DFT results

## Fe2PtNi (space group C2/m)
PET-OMat-S (machine-learned potential) results
remark: without LO-TO splitting
highest-frequency Γ mode without LO–TO splitting: 248 cm^-1